Within DFT-PBEsol, Ag₂CoSn in Pm (spins alternating (010) planes) is found to have a density ρ of 9.979 g/cm3 and a nearest-neighbor distance averaged over all atoms of 2.649 Å.
Within DFT-PBE, CoVCrC2 in Pnnm is found to have a ΔEf of 0.1 eV per atom.
Within PW91, PdNi₃GeSi₃ in Pm (-0.75% biaxial strain in the (100) plane) is found to have an electronic DOS in a window of about ±0.2 eV centered on the Fermi energy of 0.268 states/eV per atom.
Ca₃Au₈ in Im-3m (at 6 GPa) was studied in MACE-MPA-0 (machine-learned potential), where its volume per atom equals 21 Å3/atom.